At the r2SCAN+rVV10 level, tetragonal KAlTe2 in I4/mcm (T = 600 K) shows a cubic forces at classical thermal displacements percent of harmonic of 29, a four phonon percent of heat carrying phonons scattering of 26 and a tunnelling percent of conductivity of 8.